Simulation summary

Formula, Space group, System, Method, Remark, EA [eV]
HgPo, P3121, "(10-10) surface, 5.3 Å film", rev-vdW-DF2, -, 4.15
In4AlAs3Sb2, R3m, "(11-20) surface, 4.4 Å film", HSE06, -, 3.45
SnGeSSe, P2_1/m, "sheet, 1 monolayer", r2SCAN+rVV10, -, 3.77
Ca2MnI6, -, "neutral vacancy on the I sublattice (V_{I}) in a sheet, supercell size: 36 atoms", HSE06, -, 2.71
(10-10)-oriented Mg3N2 surface, P6_3/mmc, film thickness 9.0 Å, HSE12, -, 2.53
Hf3TiS2Se6, C2/m, "sheet, 1 monolayer", optPBE-vdW, -, 5.45
(100)-oriented ScCuSe2 surface, C2/m, film thickness 12.5 Å, HSE12s, -, 3.73
(010)-oriented Ge6TeSe5 surface, Cm, film thickness 17.8 Å, PBE0@PBE, -, 3.80
(100)-oriented Cd3Hg2S3Se2 surface, C2, film thickness 4.7 Å, HSE06, -, 3.51
(010)-oriented CaCO3-IIIb surface, P-1, film thickness 12.1 Å, PBEsol, -, 1.74
Re2SSeTe2, P-1, "sheet, 1 monolayer", r2SCAN, -, 3.95
SrMgSe2, R-3m, "(10-10) surface, 9.5 Å film", PBEsol+D3, "doubtful: the cells may differ in a second way, such as a distortion that only some of them made, so their differences needn't come from the stated change", 3.36